Computed values

At the HSE06 level, Al substituting for Fe in Cu3FeSe4 (P-43m) (1 in 4) shows a cell spin magnetic moment of 7 μ_B and a maximum atom-resolved spin moment of 3.375 μ_B.
At the HSE06+D3(BJ) level, P on the S site in PdSeS (#156) (site fraction 1/9) (remark: doubtful: it includes the strain energy of another functional's geometry) shows a ΔE_sub of 0.11 eV.
According to r²SCAN, La2Pd2In (P4/mbm) has a volume of 24.9 Å^3/atom.
At the PBEsol level, Fe substituting for Mo in W3MoSi8 (P4/mmm) (1 in 4) shows a DOS within ~0.4 eV of EF of 0.153 states/eV per atom, a spin polarization near EF of 7.47 %, a cell spin magnetic moment of 1.248 μ_B and a maximum atom-resolved spin moment of 1.181 μ_B.
At the HSE06 level, the (100) surface of BaMg2AgZn (I4mm) (6.8 Å film) shows a calculated energy band gap of 0.00 eV.
In experiments on Cu0.8Au0.2 (alloy), the mean surface energy is 1.16 J/m² (1123 K). According to EAM (force field), a (101)-oriented surface of AuCu4 (#139) (t_film = 10.7 Å) has an E_surf of 1.48 J/m2.
According to HSE06, a (001)-oriented surface of LaRhIn2 (#63) (t_film = 7.9 Å) (remark: doubtful: it includes the strain energy of another functional's geometry) has an E_surf of 1.21 J/m2.
At the r²SCAN level, Al on the Ga site in TiIr2Ga (#123) (site fraction 1/8) shows a unit cell dimension a of 4.084 angstrom, a unit cell dimension c of 3.444 angstrom, an avg. dopant–NN distance (12 neighbors) of 2.739 angstrom and a relative variation of the volume per atom of -0.067 %.
According to LDA, Ti substituting for Mn in L12 MnPt3 (Pm-3m) (1 in 8) (remark: doubtful) has a DOS within ~0.4 eV of EF of 0.786 states/eV per atom.
According to PBEsol, CoAg3Cu4 (#160) has a DOS within ~0.4 eV of EF of 0.503 states/eV per atom, a spin polarization near EF of -40.44 % and a maximum atom-resolved spin moment of 1.647 μ_B.
At the r2SCAN+D3(BJ) level, a two-dimensional crystal of HfSnS4 (#11) (thickness 1 layer) shows a valence band maximum below the vacuum level of 6.90 eV.
At the rev-vdW-DF2 level, TiNbS4 (P2/m) shows a DOS within ~0.4 eV of EF of 0.459 states/eV per atom and an enthalpy of mixing ΔH_mix from the P-3m1 end members TiS2 and NbS2 of 1.014 meV per atom.
At the r²SCAN level, Ta4OsRu3 (#5) shows a volume of 16.0 Å^3/atom.
At the HSE06 level, Al substituting for B in K3YB2O6 (Pnnm) (25% Al) shows a unit cell dimension a of 6.912 angstrom, a b lattice parameter of 9.508 angstrom, a unit cell dimension c of 5.644 angstrom, an avg. dopant–NN distance (3 neighbors) of 1.673 angstrom and a relative variation of the volume per atom of 4.494 %.
According to MGGAC, a neutral H interstitial in BaMn2As2O (P4/mmm) (24-atom cell) has a DOS within ~0.4 eV of EF of 0.357 states/eV per atom, a spin polarization near EF of 6.87 %, a cell spin magnetic moment of 0.928 μ_B and a maximum atom-resolved spin moment of 3.899 μ_B.
At the HSE06 level, a neutral Se vacancy (site 1 of 2) in RbCrSe2 (#160) (28-atom simulation cell) (remark: doubtful) shows a calculated largest Eg near the Fermi energy of 0.834 eV.
According to HSE06, Ti5VGa6 (Immm) has a DOS within ~0.4 eV of EF of 0.423 states/eV per atom.
According to r²SCAN, a neutral Si vacancy (site 3 of 3) in Sn3Ge2Si3 (P3m1) (32-atom cell) has an average outward relaxation of the first-neighbor shell around the defect of -0.501 angstrom and a max. displacement of host atoms of 1.973 angstrom.
According to r²SCAN, a (110)-oriented surface of Y4PtIn3 (#123) (t_film = 7.5 Å) has a calculated energy band gap of 0.00 eV.
According to HSE06, a (110)-oriented surface of NbRuCu (#107) (t_film = 9.1 Å) (remark: doubtful: it includes the strain energy of another functional's geometry) has an E_surf of 2.32 J/m2.
At the PBEsol level, a neutral S vacancy (site 3 of 4) in K2B2S7 (#2) (44-atom cell, μi = μi(pure element)) (remark: doubtful: it relaxed to a cell whose proportions differ from the given one's by over 8%) shows an E_f of 0.57 eV.
According to HISS, K2LiScCl6 (#87) has a calculated Eg^dir of 6.272 eV.
At the HSE06 level, MgZn3C4N8 (#166) shows an effective mass of electrons of 0.59 mₑ.
At the PBEsol+DMFT level, RhNi2Te6 (#162) shows a largest paramagnetic-state d-shell local moment at long times of 0.062 μ_B, a largest instantaneous d-shell moment m_inst of 1.142 μ_B and a QP mass enhancement of 1.085.